{"compound": "Al2Ge2La3", "space_group": "Immm, no. 71", "method": "DFT (PBE)", "mean atomic volume [Å3/atom]": 26}
{"compound": "MoNb3Ta3Ti", "space_group": "Pmm2, no. 25", "method": "r2SCAN+rVV10", "mean atomic volume [Å3/atom]": 17}
{"compound": "GdIn3O6", "space_group": "P-3m1, no. 164", "method": "r2SCAN meta-GGA", "mean atomic volume [Å3/atom]": 14}
{"compound": "Br6MnRe", "space_group": "P-31m, no. 162", "method": "r2SCAN+U+rVV10", "mean atomic volume [Å3/atom]": 29}